Simulation summary

Within optB88-vdW//r²SCAN+rVV10, the reaction N-H* + HfCp2Cl2 → N-Hf(C5H5)2Cl* + HCl (HfCp2Cl2 = dichlorobis(cyclopentadienyl)hafnium) at a full inhibitor layer of acetylacetone (enol) (bound by Hacac + NH2* → C5H7O2* + NH3; 3.4 per nm²), less one molecule per cell, on non-crystalline Si3N4 with 4.3 surface NH2 and 4.3 surface NH per square nanometer (1.16 nm² surface unit cell) (remark: not checked against measurements; from a constrained structure, not a true saddle; its edge-sharing tetrahedra may be unusually reactive; one patch of a glass that a learned potential made; the products lie above the transition state; the slab has a lower form) is found to have a saddle-point energy relative to the isolated reactants of 1.54 eV and a ΔETS, inhibited minus uninhibited surface, each at its best site of 1.67 eV.

The reaction acetone → C3H5O* + H* (by C-H scission) on clean W(110) (1.13 nm² surface unit cell) was studied in RPBE//r²SCAN+rVV10 (remark: r2SCAN+rVV10 missed its lab check on barriers), where its saddle-point energy relative to the isolated reactants equals -0.15 eV.